DFT results

Formula, Space group, Functional, Average distance from Te to its 5 nearest neighbors [Å], Average distance from S to its 5 nearest neighbors [Å]
Ag4TiTe3S, Cm, HSE06, 2.782, 2.523